Simulation summary

At the HISS level, the (110) facet of FeTa (Pm-3m) (4.3 Å film) (remark: doubtful: it includes the strain energy of another functional's geometry) shows an E_surf of 2.73 J/m^2.

According to PBEsol, the (110) facet of Nb4Ru5Zn (P4/mmm) (6.7 Å film) has an E_surf of 2.29 J/m^2.

According to HISS, the (100) facet of Ag4Zn3 (I4/mmm) (7.6 Å film) (remark: doubtful: it includes the strain energy of another functional's geometry) has an E_surf of 1.05 J/m^2.

At the LDA level, the (001) facet of InNi8Sn2 (Immm) (10.9 Å film) (remark: doubtful: it includes the strain energy of another functional's geometry) shows an E_surf of 2.20 J/m^2.